First-principles data

We ran PBEsol on LiAg3TiSe2S2 (Cmm2) (remark: doubtful: the cell and its end members may not have kept one structure) and found that its energy relative to the composition-weighted average of LiAg<sub>3</sub>TiSe<sub>4</sub> and LiAg<sub>3</sub>TiS<sub>4</sub> in their P-43m forms is -1.154 meV/atom.
We ran r2SCAN on LiAg<sub>3</sub>TiSeS<sub>3</sub> (R3m) (remark: doubtful: the cell and its end members may not have kept one structure) and found that its energy relative to the composition-weighted average of LiAg<sub>3</sub>TiSe<sub>4</sub> and LiAg<sub>3</sub>TiS<sub>4</sub> in their P-43m forms is -0.466 meV/atom.
When LiAg<sub>3</sub>TiSe<sub>3</sub>S (R3m) is calculated with LDA (remark: doubtful: it includes the strain energy of another functional's geometry), the energy relative to the composition-weighted average of LiAg<sub>3</sub>TiSe<sub>4</sub> and LiAg<sub>3</sub>TiS<sub>4</sub> in their P-43m forms is -1.484 meV/atom.